| Crystal | Space group | Functional | Result |
|---|---|---|---|
| Fe₆Sn₆Ti | P6/mmm | r2SCAN meta-GGA | ω_p 1.01 eV; rms band velocity at the Fermi level 2.01 ×10⁵ m/s; ρ_0 × λ 124 ×10⁻¹⁶ Ω m²; ħω_p,min 0.89 eV; max. plasma freq. 1.21 eV; resistivity–mean free path product along the best axis 102 ×10⁻¹⁶ Ω m² |
| IrMn₈Mo₃ | P3m1 | r2SCAN meta-GGA | 4d-projected local density of states at the Fermi level per eV per molybdenum atom 0.96; 3d-projected local density of states at the Fermi level per eV per manganese atom 0.69; 5d-projected local density of states at the Fermi level per eV per iridium atom 0.61 |